DFT results

Compound; Space group; Theory; Result
Hf2TiCo2Hg2; I4/mmm; r2SCAN; "largest atomic moment 1.34 μB; magnetisation 0.20 T; size of the spin polarisation at Fermi level 26 %; lead of parallel spins over the best other order 12 meV per magnetic atom"
Zr2CN; P4/mmm; r2SCAN; volume 12.6 Å³/atom